1. α-quartz SiO2 (P3221), vacancy of O, net spin 1 μB at charge +1 and 0 μB at charge 0, in a metastable form at charge 0: HSE06 hybrid DFT (remark: one charge is never the lowest (negative U); from an extrapolated curve; such barriers missed their lab check, and real ones can be far lower) hole capture barrier E<sub>b</sub> (classical, CCD, initial charge state q = 0) 2.06 eV
2. wurtzite ZnO, N dopant on an O site, μ<sub>tot</sub>(q = +3) = 2 μB, μ<sub>tot</sub>(q = +2) = 1 μB: HISS (remark: one charge is never the lowest (negative U); from an extrapolated curve; such barriers missed their lab check, and real ones can be far lower) classical electron trapping barrier from configuration-coordinate potential energy curves, defect charge +3 before capture 0.07 eV
3. beta-Ga<sub>2</sub>O<sub>3</sub>, As dopant on an O site, O site in a shell of 3 Ga, mean radius 1.91 Å, charge states +3 and +2 with net moments of 0 μB and 1 μB respectively, the +3 state being metastable: HSE06 hybrid DFT (remark: it has rearranged away from the named sites; one charge is never the lowest (negative U); from an extrapolated curve; such barriers missed their lab check, and real ones can be far lower) classical electron trapping barrier from configuration-coordinate potential energy curves, defect charge +3 before capture 0.01 eV, ΔE<sub>b</sub> for e⁻ capture (Marcus), initial charge state +3 0.01 eV
4. wurtzite GaN (P63mc), interstitial Pt, net spin 1 μB at charge +1 and 0 μB at charge 0: HISS (remark: such barriers missed their lab check, and real ones can be far lower) classical electron trapping barrier from configuration-coordinate potential energy curves, defect charge +1 before capture 0.59 eV, ΔE<sub>b</sub> for e⁻ capture (Marcus), initial charge state +1 0.96 eV, Marcus barrier for hole capture in charge state 0 0.17 eV
5. beta-Si<sub>3</sub>N<sub>4</sub> (P6<sub>3</sub>/m), Bi dopant on a Si site, μ<sub>tot</sub>(q = 0) = 1 μB, μ<sub>tot</sub>(q = -1) = 0 μB, q = 0 in a metastable atomic configuration: r2SCAN meta-GGA (remark: it has rearranged away from the named sites; one charge is never the lowest (negative U); such barriers missed their lab check, and real ones can be far lower) classical electron trapping barrier from configuration-coordinate potential energy curves, defect charge 0 before capture 2.24 eV, Marcus barrier for hole capture in charge state -1 0.04 eV
6. ZB InP, Ir dopant on an In site, μ<sub>tot</sub>(q = +1) = 1 μB, μ<sub>tot</sub>(q = 0) = 2 μB: DD-r2SCAN (remark: the spin is unsure; from an extrapolated curve; such barriers missed their lab check, and real ones can be far lower) classical electron trapping barrier from configuration-coordinate potential energy curves, defect charge +1 before capture 0.46 eV, hole capture barrier E<sub>b</sub> (classical, CCD, initial charge state q = 0) 0.52 eV
7. diamond cubic Si, substitutional Sn dopant adjacent to interstitial H, μ<sub>tot</sub>(q = 0) = 1 μB, μ<sub>tot</sub>(q = -1) = 0 μB: HISS (remark: one charge is never the lowest (negative U); from an extrapolated curve; such barriers missed their lab check, and real ones can be far lower) classical electron trapping barrier from configuration-coordinate potential energy curves, defect charge 0 before capture 0.45 eV
8. wurtzite AlN (P6<sub>3</sub>mc), Ru dopant on an Al site, μ<sub>tot</sub>(q = -1) = 2 μB, μ<sub>tot</sub>(q = -2) = 3 μB: HSE06 hybrid DFT (remark: the spin is unsure; a lower electronic state was found; the carrier changes its orbital on the way; such barriers missed their lab check, and real ones can be far lower) classical electron trapping barrier from configuration-coordinate potential energy curves, defect charge -1 before capture 0.02 eV, ΔE<sub>b</sub> for e⁻ capture (Marcus), initial charge state -1 0.02 eV, Marcus barrier for hole capture in charge state -2 2.43 eV